{"formula": "RuCl4 adsorbed on the Al/Ru termination of RuAl(110)", "xc": "optB88-vdW//rev-vdW-DF2", "remark": "the same calculation in rev-vdW-DF2 missed its lab check on binding energies", "harmonic free energy of adsorption at 10 Pa (200 °C) [eV]": -4.39, "harmonic free energy of adsorption at 10 Pa (300 °C) [eV]": -4.10, "harmonic free energy of adsorption at 10 Pa (400 °C) [eV]": -3.81}
{"formula": "SiH3CH3 adsorbed on the Co/Si termination of CoSi2(110)", "xc": "r²SCAN+rVV10//rev-vdW-DF2", "remark": "the same calculation in rev-vdW-DF2 missed its lab check on binding energies; some starts fell apart, so it may be short-lived", "harmonic free energy of adsorption at 10 Pa (200 °C) [eV]": 0.67, "harmonic free energy of adsorption at 10 Pa (300 °C) [eV]": 0.87, "harmonic free energy of adsorption at 10 Pa (400 °C) [eV]": 1.07}
{"formula": "AlI adsorbate on Al/Cu-terminated θ-phase CuAl2(101)", "xc": "rev-vdW-DF2", "remark": "this method missed its lab check on binding energies", "harmonic free energy of adsorption at 10 Pa (200 °C) [eV]": -0.79, "harmonic free energy of adsorption at 10 Pa (300 °C) [eV]": -0.55, "harmonic free energy of adsorption at 10 Pa (400 °C) [eV]": -0.31}
{"formula": "CH3N(CH3)CHCH2 on Al-terminated NiAl(100)", "xc": "r²SCAN+rVV10//rev-vdW-DF2", "remark": "the same calculation in rev-vdW-DF2 missed its lab check on binding energies", "harmonic free energy of adsorption at 10 Pa (200 °C) [eV]": -1.16, "harmonic free energy of adsorption at 10 Pa (300 °C) [eV]": -0.86, "harmonic free energy of adsorption at 10 Pa (400 °C) [eV]": -0.55}
{"formula": "AlH3(N(CH3)3) adsorbed on Al/Cu-terminated η2-CuAl(001) (axes b < c < a)", "xc": "RPBE//rev-vdW-DF2", "remark": "the same calculation in rev-vdW-DF2 missed its lab check on binding energies", "harmonic free energy of adsorption at 10 Pa (200 °C) [eV]": 0.11, "harmonic free energy of adsorption at 10 Pa (300 °C) [eV]": 0.39, "harmonic free energy of adsorption at 10 Pa (400 °C) [eV]": 0.67}
{"formula": "C2H6 on the (100) surface of rhodium", "xc": "rev-vdW-DF2", "remark": "this method missed its lab check on binding energies", "harmonic free energy of adsorption at 10 Pa (200 °C) [eV]": 0.65, "harmonic free energy of adsorption at 10 Pa (300 °C) [eV]": 0.84, "harmonic free energy of adsorption at 10 Pa (400 °C) [eV]": 1.03}
{"formula": "cyclo[C(CH2CH3)CH2CH2CH2CH](ads) on Ni2Al3(10-11), Al-terminated", "xc": "optB88-vdW//rev-vdW-DF2", "remark": "the same calculation in rev-vdW-DF2 missed its lab check on binding energies", "harmonic free energy of adsorption at 10 Pa (200 °C) [eV]": -0.33, "harmonic free energy of adsorption at 10 Pa (300 °C) [eV]": -0.04, "harmonic free energy of adsorption at 10 Pa (400 °C) [eV]": 0.24}
{"formula": "SiCl3N(CH3)2 bound to the Si-terminated (210) face of HfSi (unit cell with b < c < a)", "xc": "r²SCAN+rVV10//rev-vdW-DF2", "remark": "the same calculation in rev-vdW-DF2 missed its lab check on binding energies", "harmonic free energy of adsorption at 10 Pa (200 °C) [eV]": 0.46, "harmonic free energy of adsorption at 10 Pa (300 °C) [eV]": 0.75, "harmonic free energy of adsorption at 10 Pa (400 °C) [eV]": 1.04}